First-principles data

4H-SiC (space group No. 186), As_Si–V_Si pair | DFT (r2SCAN) (remark: As_Si–v_Si(0) can rearrange into a lower defect; As_Si–v_Si can rearrange into a lower defect) | (0/−1) charge transition level above the VBM 1.48 eV